First-principles data

Al4In2Te3Se3, two-dimensional (2D) nanosheet | DFT-r2SCAN | calculated VBM–CBM gap: 2.1 eV